cubic MgPd2Cu [No. 225] / MVS / theoretical band gap 0.00 eV